{"compound": "Ir(111) with a quarter monolayer of O adsorbed at fcc hollows in a (2×2) pattern", "system": "Cl atom (bonded to 2 Ir of the surface) of reacted SiMeCl3 (split into CH3Cl2Si (on Ir and O) and Cl (on Ir)), at a coverage of 0.98/nm²", "method": "PBEsol ΔSCF on r2SCAN+rVV10 geometries", "remark": "not checked against measurements; other products may be lower", "core-level Cl 2p3/2 binding-energy shift (relative to Cl bonded to Si in gaseous SiMeCl3, after adding the adsorbate-free surface's work function) [eV]": -2.29}
{"compound": "adsorbate-free Ru (0001) facet", "system": "Cl atom (in ClIn; bonded to In) of reacted InCl3 (split into ClIn (on Ru) and 2 × Cl (on Ru)), at a coverage of 0.99/nm²", "method": "r2SCAN ΔSCF on r2SCAN+rVV10 geometries", "remark": "not checked against measurements; other products may be lower; a charge-transfer final state, so the main line may lie higher", "ΔE_B(Cl 2p3/2) relative to In-bonded Cl in InCl3 gas with the surface's pre-adsorption work function added [eV]": -2.87, "Cl 2p3/2 core-level shift minus its initial-state part, both relative to Cl bonded to In in gas-phase InCl3 and with the adsorbate-free surface work function added [eV]": -2.13}
{"compound": "β-Si3N4(0001) with 6.0 NH2 and 6.0 NH per nm²", "system": "Cl atom (in ClHSi; bonded to Si) of the adsorbed product of the step N-SiH2Cl* + H → N-SiHCl* + H2 (earlier: SiH2Cl2 binds at N-H and loses Cl as HCl), coverage 0.67 per nm²", "method": "PBEsol ΔSCF on r2SCAN+rVV10 geometries", "remark": "not checked against measurements; the product may have lower forms", "E_B(Cl 2p3/2) − E_B(Cl 2p3/2, Cl bonded to Si in SiH2Cl2 gas) [eV]": -2.65}
{"compound": "pristine am-Al2O3 surface", "system": "Cl atom (in Cl3Hf; bonded to Hf, and to Al of the surface) of reacted HfCl4 (split into Cl3Hf (on Al and O) and Cl (on Al)), at a coverage of 0.90/nm²", "method": "r2SCAN ΔSCF on r2SCAN+rVV10 geometries", "remark": "not checked against measurements; one small patch, and a learned potential made the glass; other products may be lower", "E_B(Cl 2p3/2) − E_B(Cl 2p3/2, Cl bonded to Hf in HfCl4 gas) [eV]": 0.02, "Cl 2p3/2 initial-state shift vs. Hf-bound Cl in HfCl4(g) [eV]": 0.74, "final-state component ΔE_final of the Cl 2p3/2 shift from Cl bonded to Hf in HfCl4 gas [eV]": -0.72}
{"compound": "amorphous SiO2 with a surface fluorine density of 4.1 nm⁻²", "system": "Cl atom (in BCl2; bonded to B; one of 2 alike) of reacted BCl3 (split into BCl2 (on O) and Cl (on Si)), at a coverage of 0.69/nm²", "method": "r2SCAN ΔSCF on r2SCAN+rVV10 geometries", "remark": "not checked against measurements; one small patch, and a learned potential made the glass; the surface is metastable, as it has a lower form; other products may be lower", "E_B(Cl 2p3/2) − E_B(Cl 2p3/2, Cl bonded to B in BCl3 gas) [eV]": -0.58, "Cl 2p3/2 initial-state shift vs. B-bound Cl in BCl3(g) [eV]": 0.01, "final-state component ΔE_final of the Cl 2p3/2 shift from Cl bonded to B in BCl3 gas [eV]": -0.59}
{"compound": "adsorbate-free Mo (110) facet", "system": "Cl atom (in ClSi; bonded to Si) of reacted SiCl4 (split into ClSi (on Mo) and 3 × Cl (on Mo)), at a coverage of 0.89/nm²", "method": "r2SCAN ΔSCF on r2SCAN+rVV10 geometries", "remark": "not checked against measurements; other products may be lower", "ΔE_B(Cl 2p3/2) relative to Si-bonded Cl in SiCl4 gas with the surface's pre-adsorption work function added [eV]": -3.23, "Cl 2p3/2 initial-state shift vs. Si-bound Cl in SiCl4(g), adsorbate-free surface work function added [eV]": -0.66, "Cl 2p3/2 core-level shift minus its initial-state part, both relative to Cl bonded to Si in gas-phase SiCl4 and with the adsorbate-free surface work function added [eV]": -2.57}
{"compound": "bare RuAl(110)", "system": "Cl atom (bonded to B) of intact adsorbed BCl3, coverage 1.00 per nm²", "method": "r2SCAN ΔSCF on r2SCAN+rVV10 geometries", "remark": "not checked against measurements; at best metastable, as a reacted form is lower; a charge-transfer final state, so the main line may lie higher", "ΔE_B(Cl 2p3/2) relative to B-bonded Cl in BCl3 gas with the surface's pre-adsorption work function added [eV]": -1.37, "Cl 2p3/2 core-level shift minus its initial-state part, both relative to Cl bonded to B in gas-phase BCl3 and with the adsorbate-free surface work function added [eV]": -2.31}
{"compound": "p(2×2) asymmetric-dimer reconstruction of clean Si(100)", "system": "Cl atom (bonded to Si of the surface; one of 2 alike) of reacted ZrCl4 (split into Cl2Zr (on Si) and 2 × Cl (on Si)), at a coverage of 0.85/nm²", "method": "PBEsol ΔSCF on r2SCAN+rVV10 geometries", "remark": "not checked against measurements; other products may be lower", "E_B(Cl 2p3/2) − E_B(Cl 2p3/2, Cl bonded to Zr in ZrCl4 gas) [eV]": -2.16}
{"compound": "adsorbate-free Cu (111) facet", "system": "Cl atom (bonded to Hf) of intact adsorbed HfCp2Cl2, at a coverage of 1.14/nm²", "method": "r2SCAN ΔSCF on r2SCAN+rVV10 geometries", "remark": "not checked against measurements; the hole is probably overscreened in this small cell; a charge-transfer final state, so the main line may lie higher", "core-level Cl 2p3/2 binding-energy shift (relative to Cl bonded to Hf in gaseous HfCp2Cl2, after adding the adsorbate-free surface's work function) [eV]": -0.27, "final-state (screening) part of the Cl 2p3/2 shift (relative to Cl bonded to Hf in gaseous HfCp2Cl2, after adding the adsorbate-free surface's work function) [eV]": -1.28}
{"compound": "amorphous InGaZnO4 with 6.9 OH per nm²", "system": "Cl atom (bonded to Al, and to Ga of the surface) of intact adsorbed AlCl3, coverage 0.86 per nm²", "method": "r2SCAN ΔSCF on r2SCAN+rVV10 geometries", "remark": "not checked against measurements; one small patch, and a learned potential made the glass; the surface is metastable, as it has a lower form; a bond of the surface opens", "E_B(Cl 2p3/2) − E_B(Cl 2p3/2, Cl bonded to Al in AlCl3 gas) [eV]": -2.39, "Cl 2p3/2 initial-state shift vs. Al-bound Cl in AlCl3(g) [eV]": -0.94, "final-state component ΔE_final of the Cl 2p3/2 shift from Cl bonded to Al in AlCl3 gas [eV]": -1.45}
{"compound": "hydroxylated wurtzite ZnO(0001) (5.6 bridging OH/nm²)", "system": "Cl atom (in BCl; bonded to B) of reacted BCl3 (split into BCl (on O) and 2 × Cl (on Zn)), at a coverage of 0.92/nm²", "method": "HSE06 ΔSCF on r2SCAN+rVV10 geometries", "remark": "not checked against measurements; the slab has an unscreened polarization field; other products may be lower", "E_B(Cl 2p3/2) − E_B(Cl 2p3/2, Cl bonded to B in BCl3 gas) [eV]": -3.86}
{"compound": "TiN(111) covered by 2/3 ML O + 1/3 ML OH, both on the N sites that continue the bulk lattice", "system": "Cl atom (bonded to Mo, and to Ti of the surface; Cl-Mo 2.37 Å, Cl-surface Ti 2.55 Å) of intact adsorbed MoOCl4, at a coverage of 1.08/nm²", "method": "PBEsol ΔSCF on r2SCAN+rVV10 geometries", "remark": "not checked against measurements; an idealized termination; a bond of the surface opens", "ΔE_B(Cl 2p3/2) relative to Mo-bonded Cl in MoOCl4 gas with the surface's pre-adsorption work function added [eV]": -3.26}
{"compound": "bare m-HfO2(-111) surface", "system": "Cl atom (bonded to 3 Hf of the surface) of the adsorbed product of the step HfCl3* → HfCl2* + Cl* (earlier: HfCl4 dissociates at its bond to Cl), at a coverage of 0.76/nm²", "method": "HSE06 ΔSCF on r2SCAN+rVV10 geometries", "remark": "not checked against measurements; the product may have lower forms", "E_B(Cl 2p3/2) − E_B(Cl 2p3/2, Cl bonded to Hf in HfCl4 gas) [eV]": -2.37}
{"compound": "adsorbate-free Co (0001) facet", "system": "Cl atom (bonded to Hf, and to Co of the surface; one of 2 alike) of intact adsorbed HfCl4, at a coverage of 1.19/nm²", "method": "PBEsol ΔSCF on r2SCAN+rVV10 geometries", "remark": "not checked against measurements", "ΔE_B(Cl 2p3/2) relative to Hf-bonded Cl in HfCl4 gas with the surface's pre-adsorption work function added [eV]": -2.47}
{"compound": "AlN(0001), with three F for every four top Al atoms", "system": "Cl atom (bonded to Hf, and to Al of the surface; one of 2 alike) of intact adsorbed HfCl4, coverage 1.00 per nm²", "method": "HSE06 ΔSCF on r2SCAN+rVV10 geometries", "remark": "not checked against measurements; the slab has an unscreened polarization field; a bond of the surface opens", "E_B(Cl 2p3/2) − E_B(Cl 2p3/2, Cl bonded to Hf in HfCl4 gas) [eV]": -0.48}
{"compound": "CoSi2(111) (bare, Si-Co-Si termination)", "system": "Cl atom (in Cl2Si; bonded to Si; one of 2 alike) of reacted SiCl4 (split into Cl2Si (on Co) and 2 × Cl (on Co and Si)), at a coverage of 0.91/nm²", "method": "PBEsol ΔSCF on r2SCAN+rVV10 geometries", "remark": "not checked against measurements; other products may be lower", "ΔE_B(Cl 2p3/2) relative to Si-bonded Cl in SiCl4 gas with the surface's pre-adsorption work function added [eV]": -2.25}
{"compound": "bare NiSi(010), in the setting Pnma, whose b is the shortest axis", "system": "Cl atom (in CH3AlCl; bonded to Al, and to Ni of the surface) of reacted AlMe2Cl (split into CH3AlCl (on Ni and Si) and CH3 (on Si)), coverage 0.89 per nm²", "method": "PBEsol ΔSCF on r2SCAN+rVV10 geometries", "remark": "not checked against measurements; the thin slab distorts; the surface is metastable, as it has a lower form; other products may be lower", "core-level Cl 2p3/2 binding-energy shift (relative to Cl bonded to Al in gaseous AlMe2Cl, after adding the adsorbate-free surface's work function) [eV]": -1.76}
{"compound": "NiAl(110) (clean surface)", "system": "Cl atom (bonded to Mo, and to Al of the surface; Cl-Mo 2.46 Å, Cl-surface Al 2.31 Å; one of 2 alike) of intact adsorbed MoOCl4, at a coverage of 1.08/nm²", "method": "r2SCAN ΔSCF on r2SCAN+rVV10 geometries", "remark": "not checked against measurements; may be in another magnetic state; at best metastable, as a reacted form is lower", "ΔE_B(Cl 2p3/2) relative to Mo-bonded Cl in MoOCl4 gas with the surface's pre-adsorption work function added [eV]": -2.32, "Cl 2p3/2 initial-state shift vs. Mo-bound Cl in MoOCl4(g), adsorbate-free surface work function added [eV]": -0.22, "Cl 2p3/2 core-level shift minus its initial-state part, both relative to Cl bonded to Mo in gas-phase MoOCl4 and with the adsorbate-free surface work function added [eV]": -2.10}
{"compound": "pristine C54 TiSi2(001)", "system": "Cl atom (bonded to Si; Cl-Si 2.05 Å; one of 2 alike) of intact adsorbed Si2Cl6, at a coverage of 0.64/nm²", "method": "RPBE ΔSCF on r2SCAN+rVV10 geometries", "remark": "not checked against measurements; the thin slab distorts; the surface is metastable, as it has a lower form; partly dissociated, with a bond stretched by over 18%; at best metastable, as a reacted form is lower; a bond of the surface opens; a charge-transfer final state, so the main line may lie higher", "ΔE_B(Cl 2p3/2) relative to Si-bonded Cl in Si2Cl6 gas with the surface's pre-adsorption work function added [eV]": -2.85}
{"compound": "unfunctionalized (0001) face of hexagonal La2O3", "system": "Cl atom (bonded to 3 La of the surface) of the adsorbed product of the step MoO2Cl2 → MoO2Cl* + Cl*, at a coverage of 0.83/nm²", "method": "PBEsol ΔSCF on r2SCAN+rVV10 geometries", "remark": "not checked against measurements; the product may have lower forms; a little less sure, as it converged slowly", "E_B(Cl 2p3/2) − E_B(Cl 2p3/2, Cl bonded to Mo in MoO2Cl2 gas) [eV]": -3.39}
{"compound": "MgO(100) (clean surface)", "system": "Cl atom (bonded to Si; one of 3 alike) of intact adsorbed Si2Cl6, at a coverage of 0.71/nm²", "method": "r2SCAN ΔSCF on r2SCAN+rVV10 geometries", "remark": "not checked against measurements; a bond of the surface opens", "E_B(Cl 2p3/2) − E_B(Cl 2p3/2, Cl bonded to Si in Si2Cl6 gas) [eV]": -2.10, "Cl 2p3/2 initial-state shift vs. Si-bound Cl in Si2Cl6(g) [eV]": -1.13, "final-state component ΔE_final of the Cl 2p3/2 shift from Cl bonded to Si in Si2Cl6 gas [eV]": -0.97}
{"compound": "clean anatase TiO2(101) surface", "system": "Cl atom (in Cl3Hf; bonded to Hf, and to Ti of the surface; one of 2 alike) of the adsorbed product of the step HfCl4 → HfCl3* + Cl*, at a coverage of 0.86/nm²", "method": "PBEsol ΔSCF on r2SCAN+rVV10 geometries", "remark": "not checked against measurements; the product may have lower forms", "E_B(Cl 2p3/2) − E_B(Cl 2p3/2, Cl bonded to Hf in HfCl4 gas) [eV]": -2.38}
{"compound": "bare m-ZrO2(-111) surface", "system": "Cl atom (bonded to 2 Zr of the surface) of reacted SiHCl3 (split into Cl2HSi (on O and Zr) and Cl (on Zr)), at a coverage of 0.75/nm²", "method": "r2SCAN ΔSCF on r2SCAN+rVV10 geometries", "remark": "not checked against measurements; other products may be lower", "E_B(Cl 2p3/2) − E_B(Cl 2p3/2, Cl bonded to Si in SiHCl3 gas) [eV]": -3.28, "Cl 2p3/2 initial-state shift vs. Si-bound Cl in SiHCl3(g) [eV]": -1.43, "final-state component ΔE_final of the Cl 2p3/2 shift from Cl bonded to Si in SiHCl3 gas [eV]": -1.85}